Simulation summary

MgZr4Cu [P4/mmm] by DFT-r2SCAN (remark: metallic, and in good metals electrons carry most of the heat) → electronic thermal conductivity LσT at room temperature (Wiedemann–Franz) 11 W/(m K), Pugh's ratio B/G 2.18, longitudinal acoustic velocity 4.72 km/s, sound velocity vT (shear mode) 2.52 km/s, average speed of sound 2.82 km/s, θD 303 K, amorphous limit of the lattice thermal conductivity 0.71 W/(m K)